Simulation summary

orthorhombic La₃BiO₇ (Cmcm) by strained cells' stresses (r2SCAN) → longitudinal modulus C_L as entered in AMSET 222 GPa
tetragonal LaTiPt₆ (P4/mmm) by DFT-r2SCAN → mass per unit volume 16.70 g cm⁻³, energy above the convex hull of competing phases 90 meV atom⁻¹, atomization energy per atom 6.20 eV per atom, total DOS at the Fermi energy 0.45 per eV per atom
HfZnGa2 (P4/mmm), (100) surface by DFT-r2SCAN → surface energy γ 1.44 J/m^2
rhombohedral Ta₂B₂C (R-3m) by DFT-r2SCAN → heat of formation -0.69 eV per atom
cubic Rh₃Ga₇ (Im-3m) by DFT-r2SCAN → bulk modulus 114 GPa
cubic Fe₂Pd (Fd-3m) by DFT-r2SCAN → mass per unit volume 9.25 g cm⁻³, energy above the convex hull of competing phases 73 meV atom⁻¹, atomization energy per atom 4.49 eV per atom, total DOS at the Fermi energy 0.48 per eV per atom
cassiterite (SnO₂), temperature: 300, grain: 20 by DFT-HSE06 → maximum directional lattice thermal conductivity κ_lat at T = 300 K (BTE with HSE06 force constants) 61.27 W/mK, κ_L,avg (300 K, isotopically pure, BTE, HSE06) 49.53 W/mK, proportion of heat-carrying phonon scattering due to 4-phonon interactions at 300 K (Peierls-Boltzmann equation, HSE06 hybrid functional) 3.3 %, HSE06 BTE mean free path Λ_50 at 50% thermal conductivity accumulation at 300 K 83.7 nm, κ_ph(300 K) along a from HSE06 Boltzmann transport calculations 39.71 W/mK, κ_L along b at 300 K (BTE, HSE06) 39.71 W/mK [experiment: thermal conductivity = 55 W/(m K) (rutile, in the basal plane)]
tetragonal Ba₂NbO₄ (I4/mmm) by r2SCAN, for the best-conducting or the mean polarisation → lowest plasmon energy ħω_p (highest-conductivity or averaged polarization) 1.77 eV